Task: estimate the r2SCAN with HSE06 band edges result for an interstitial Cr atom in monoclinic hafnia.
Answer: transition level above valence band (+5/+4) 0.15 eV, transition level below conduction band (+5/+4) 5.54 eV, transition level above valence band (+4/+3) 0.84 eV, transition level below conduction band (+4/+3) 4.85 eV, transition level above valence band (+3/+2) 2.15 eV and transition level below conduction band (+3/+2) 3.53 eV

Q: What does r2SCAN with HSE06 band edges give for Cr on Cd's site in Cd2Si2AsP3 [C2]?
A: The transition level above valence band (+1/0) is 0.34 eV, the transition level below conduction band (+1/0) is 1.56 eV, the transition level above valence band (0/-1) is 1.47 eV and the transition level below conduction band (0/-1) is 0.44 eV.

Task: estimate the r2SCAN with HSE06 band edges result for Si on Sn's site in SrSnSi3O9 [P-6c2].
Answer: transition level above valence band (+1/0) 1.15 eV and transition level below conduction band (+1/0) 4.58 eV

Task: estimate the DFT-HSE06 result for S on the Si site in monoclinic Cu₂SiS₃ [Cc] (remark: further charges may be stable).
Answer: transition level above valence band (0/-1) 0.66 eV, transition level below conduction band (0/-1) 1.80 eV, transition level above valence band (-1/-2) 1.26 eV and transition level below conduction band (-1/-2) 1.19 eV